First-principles data

## Nb3Ru4Sc [P4/mmm, no. 123]
DFT (r2SCAN) results
volumetric mass density: 9.57 g/cm3
cohesive energy: 6.47 eV/atom
total density of states (TDOS) at EF: 0.79 per eV per atom